## tetragonal TiAl(001) on rhombohedral AgInO2(01-12)
r2SCAN+rVV10 results
remark: this method failed a lab check: work of separation
ideal work of separation: 4.95 J m-2

## cubic Fe(100) on cubic CrN(100)
r2SCAN+rVV10 results
remark: this method failed a lab check: work of separation
ideal work of separation: 3.97 J m-2

## P21/c SrNb2O6(011) on P21/c Ba2Bi2O5(100)
r2SCAN+rVV10 results
ideal work of separation: 0.933 J m-2
smallest cross-interface atomic separation: 1.91 Å
interface dipole (ID): -0.344 eV

## Pt(111) on LaInO3(100) (orthorhombic perovskite structure)
r2SCAN+rVV10 results
remark: this method failed a lab check: a work of adhesion's change between two substrates
ideal work of separation: 1.69 J m-2
work of adhesion (capped at twice the metal surface energy): 1.69 J m-2
Young–Dupré contact angle: 101 degrees

## F-43m BeSe(100) on Fm-3m SrO(100)
r2SCAN+rVV10 results
ideal work of separation: 1.74 J m-2
smallest cross-interface atomic separation: 1.53 Å
interface dipole (ID): 3.28 eV

## fcc Ag(110) on cubic Sc4C3(110)
r2SCAN+rVV10 results
remark: this method failed a lab check: work of separation
ideal work of separation: 2.18 J m-2

## orthorhombic Ca2SiO4(100) on rhombohedral AgInO2(01-12)
r2SCAN+rVV10 results
ideal work of separation: 1.14 J m-2
smallest cross-interface atomic separation: 2.16 Å
interface dipole (ID): -1.99 eV

## orthorhombic Cu3Sn(001) on orthorhombic Sr2Sn(001)
r2SCAN+rVV10 results
remark: this method failed a lab check: work of separation
ideal work of separation: 1.41 J m-2

## tetragonal TiAl3(101) on orthorhombic Ca2SnO4(010)
r2SCAN+rVV10 results
remark: this method failed a lab check: work of separation
ideal work of separation: 3.28 J m-2

## L-Mg2NF(001) on cubic GaAs(110)
r2SCAN+rVV10 results
ideal work of separation: 0.469 J m-2
smallest cross-interface atomic separation: 1.98 Å
interface dipole (ID): -1.43 eV

## Cu(001) on top of β-YF3-type YF3(010)
r2SCAN+rVV10 results
remark: this method failed a lab check: a work of adhesion's change between two substrates
ideal work of separation: 0.440 J m-2
work of adhesion (capped at twice the metal surface energy): 0.441 J m-2
Young–Dupré contact angle: 141 degrees

## P4/mcc NbTe4(100) on Fm-3m TiN(100)
r2SCAN+rVV10 results
ideal work of separation: 0.869 J m-2
smallest cross-interface atomic separation: 2.85 Å
contact potential difference Φ(NbTe4) − Φ(TiN): 1.99 eV

## rhombohedral SmSI(0001) on trigonal InSiTe3(0001)
r2SCAN+rVV10 results
ideal work of separation: 0.179 J m-2
smallest cross-interface atomic separation: 3.88 Å
interface dipole (ID): -0.0674 eV

## hexagonal Ho(10-10) on hexagonal Mg3BN3(10-10)
r2SCAN+rVV10 results
remark: this method failed a lab check: work of separation
ideal work of separation: 2.13 J m-2

## Au(001) on top of cubic perovskite-type KTaO3(110)
r2SCAN+rVV10 results
remark: this method failed a lab check: a work of adhesion's change between two substrates
ideal work of separation: 0.650 J m-2
work of adhesion (capped at twice the metal surface energy): 0.652 J m-2
Young–Dupré contact angle: 122 degrees

## tetragonal SnO2(100) on rhombohedral SmSI(0001)
r2SCAN+rVV10 results
ideal work of separation: 0.197 J m-2
smallest cross-interface atomic separation: 3.09 Å
interface dipole (ID): 0.289 eV

## cubic NaF(100) on cubic CaTe(100), coincidence cell 2
r2SCAN+rVV10 results
ideal work of separation: 0.336 J m-2
smallest cross-interface atomic separation: 2.43 Å
interface dipole (ID): -1.99 eV

## P63/mcm Hf5Al3N(10-10) on Fm-3m Au(110), fit 2
r2SCAN+rVV10 results
ideal work of separation: 3.97 J m-2
smallest cross-interface atomic separation: 2.53 Å
contact potential difference Φ(Hf5Al3N) − Φ(Au): -0.296 eV

## monoclinic InGa3N4(010) [wurtzite (11-20)] on tetragonal Sr2ZnN2(001)
r2SCAN+rVV10 results
ideal work of separation: 2.07 J m-2
smallest cross-interface atomic separation: 2.15 Å
interface dipole (ID): 4.16 eV

## trigonal Te(10-10) on trigonal Nd2O2Se(0001)
r2SCAN+rVV10 results
ideal work of separation: 0.392 J m-2
smallest cross-interface atomic separation: 2.72 Å
interface dipole (ID): 0.125 eV

## Fm-3m MgSe(100) on F-43m InP(100)
r2SCAN+rVV10 results
ideal work of separation: 0.479 J m-2
smallest cross-interface atomic separation: 2.65 Å
interface dipole (ID): -0.377 eV

## P63/mmc Zr(10-10) on Fm-3m Cu(100), fit 3
r2SCAN+rVV10 results
ideal work of separation: 3.58 J m-2
smallest cross-interface atomic separation: 2.61 Å
contact potential difference Φ(Zr) − Φ(Cu): -0.791 eV

## delafossite CuCrO2(1-102) on monoclinic Ga2O3(100), coincidence cell 2
r2SCAN+rVV10 results
ideal work of separation: 1.70 J m-2
smallest cross-interface atomic separation: 1.91 Å
interface dipole (ID): 0.272 eV

## fcc Al(100) on tetragonal CuMnAs(001)
r2SCAN+rVV10 results
ideal work of separation: 3.31 J m-2
smallest cross-interface atomic separation: 2.41 Å
contact potential difference Φ(Al) − Φ(CuMnAs): -0.297 eV

## Cmc21 MoP2(111) on Pnma Sb2Se3(100)
r2SCAN+rVV10 results
remark: this method failed a lab check: work of separation
ideal work of separation: 0.957 J m-2

## tetragonal CdZnTe2(001) [zincblende (100)] on h-YInO3(10-10)
r2SCAN+rVV10 results
ideal work of separation: 1.06 J m-2
smallest cross-interface atomic separation: 1.92 Å
interface dipole (ID): 1.25 eV

## tetragonal CdZnTe2(100) [zincblende (110)] on trigonal HfS2(0001), coincidence cell 2
r2SCAN+rVV10 results
ideal work of separation: 0.201 J m-2
smallest cross-interface atomic separation: 3.51 Å
interface dipole (ID): -0.0367 eV

## tetragonal Na2HgO2(001) on cubic Si(111), coincidence cell 3
r2SCAN+rVV10 results
ideal work of separation: 2.18 J m-2
smallest cross-interface atomic separation: 1.60 Å
interface dipole (ID): -1.23 eV

## F-43m CdS(110) on P63/mmc AgCoO2(10-10)
r2SCAN+rVV10 results
ideal work of separation: 0.805 J m-2
smallest cross-interface atomic separation: 2.21 Å
interface dipole (ID): -0.171 eV

## Pnma Sb2Se3(100) on Pa-3 RuS2(100)
r2SCAN+rVV10 results
ideal work of separation: 0.816 J m-2
smallest cross-interface atomic separation: 2.54 Å
interface dipole (ID): 0.128 eV

## hexagonal Co(0001) on fcc Cu(111)
r2SCAN+rVV10 results
ideal work of separation: 4.06 J m-2
smallest cross-interface atomic separation: 2.52 Å
contact potential difference Φ(Co) − Φ(Cu): 0.0211 eV

## cubic BAs(110) on rock-salt HoN(100), coincidence cell 2
r2SCAN+rVV10 results
ideal work of separation: 0.557 J m-2
smallest cross-interface atomic separation: 3.10 Å
interface dipole (ID): 0.844 eV